{"formula": "CH2CHNH2 adspecies on the Al termination of NiAl(100)", "xc": "detailed balance with unit sticking on r²SCAN+rVV10//rev-vdW-DF2", "remark": "the same calculation in rev-vdW-DF2 missed its lab check on binding energies", "log10 of the desorption rate constant in s⁻¹ (200 °C)": -10.9, "log10 of the desorption rate constant in s⁻¹ (300 °C)": -5.8, "log10 of the desorption rate constant in s⁻¹ (400 °C)": -2.2}